A nearest-neighbor Zn$_\text{Ga}$–N$_\text{O}$ pair in InGaZnO$_{4}$ [No. 10] (Ga and Zn ordered in rows, charge +3, spin 1/2, on the O site with 1 Ga and 3 In at a mean 2.15 Å, about C1 symmetry, nucleus: Zn with 4 O at 1.88 to 2.07 Å, part of the defect, 2.74 Å from the atom with the most spin) was studied in r2SCAN on HSE06 geometries (remark: the isotropic part lacks core polarization), where its a$_{iso}$(⁶⁷Zn) equals 3.62 MHz and its ⁶⁷Zn dipolar hyperfine coupling T (A∥ = a$_{iso}$ + 2T) equals 0.64 MHz.
Within DFT-HSE06, a nearest-neighbor N$_\text{O}$–N$_\text{O}$ pair in zincite (ZnO) (charge -1, spin 1/2, about Cs symmetry, nucleus: Zn with 1 N at 1.96 Å and 3 O at 1.98 to 2.00 Å, 1.96 Å from the atom with the most spin) (remark: the isotropic part lacks core polarization) is found to have an a$_{iso}$(⁶⁷Zn) of 17.8 MHz and a ⁶⁷Zn dipolar hyperfine coupling T (A∥ = a$_{iso}$ + 2T) of 4.75 MHz.
A nearest-neighbor C$_\text{i}$–Zn$_\text{Si}$ pair in c-Si (charge -1, spin 1/2, about C2v symmetry, nucleus: Zn with 1 C at 1.94 Å and 2 Si at 2.29 Å, part of the defect, 1.94 Å from the atom with the most spin) was studied in r2SCAN on HSE06 geometries (remark: a lower, rearranged state exists; the isotropic part lacks core polarization), where its a$_{iso}$(⁶⁷Zn) equals -19.3 MHz and its ⁶⁷Zn dipolar hyperfine coupling T (A∥ = a$_{iso}$ + 2T) equals -2.16 MHz.